First-principles data

Q: What does ωB97M-V without VV10//ωB97X-D3(BJ) give for gaseous Mg(EtCp) (name: (ethylcyclopentadienyl)magnesium) (remark: not checked against measurements)?
A: The mean static electronic polarizability volume α′ is 18.5 Å^3.

Q: What does ωB97M-V without VV10//ωB97X-D3(BJ) give for gaseous BH(OEt) (name: ethoxohydridoboron) (remark: not checked against measurements)?
A: The mean static electronic polarizability volume α′ is 7.47 Å^3.